DFT results

At the r2SCAN meta-GGA level, Sc5Pd2Bi (I4/mcm) shows a states at the Fermi level of 0.64 per eV per atom.

At the r2SCAN meta-GGA level, BiGaCr2S6 (P21/m, #11) shows a net moment of 0.0 μB per atom.

According to r2SCAN meta-GGA, Ti4CoGa3 (Pmm2, #25) has a mean Bader basin volume (Ti) of 11.6 Å³, a mean Bader basin volume (Co) of 17.8 Å³ and a mean Bader basin volume (Ga) of 19.6 Å³.

At the r2SCAN meta-GGA level, ScFeNiSi2 (I-4m2, #119) shows a unscreened plasma energy of free electrons of 3.02 eV, a lowest plasmon of 18.49 eV, a plasmonic quality −ε1/ε2 at 633 nm of 0.04, a sunlight absorbed by an opaque piece of 45 %, a daylight through a 10 nm film of 34 % and a mean interband ε2 from 800 to 2500 nm of 39.

According to r2SCAN+U, CsNiInF6 (Imma) has a distance to the next valence band of its spin of 0.06 eV.

According to r2SCAN meta-GGA, Hf2NbFe (P4/mmm, #123) has a reflectance (450 nm) of 48 %, a reflectance (550 nm) of 55 %, a reflectance (633 nm) of 60 % and a reflectance (650 nm) of 61 %.

According to r2SCAN+rVV10, KCuThSe2S (Cmcm, #63) has a quadrupole coupling size (Cu) of 2.85 MHz, a highest NQR line (Cu) of 1.59 MHz, a field gradient Vzz (Th) of 9.36 ×10²¹ V/m², a field gradient's asymmetry (Th) of 0.02, a quadrupole coupling size (Th) of 704 MHz and a highest NQR line (Th) of 211 MHz.

According to r2SCAN meta-GGA, Mg8RhCu2 (C2/m) has a nearest neighbours (Mg–Cu) of 2.65 Å and a nearest neighbours (Mg–Rh) of 2.66 Å.